DFT results

CoO₈Tc₂ (C2/c, No. 15), element: Co
functional: PBEsol+U+V (U and V by linear response)
maximum atomic moment m_max within PBEsol+U+V: 2.60 Bohr magnetons

CaMnO2 (R-3m), element: Mn
functional: PBEsol+U+V (U and V by linear response)
maximum atomic moment m_max within PBEsol+U+V: 4.31 Bohr magnetons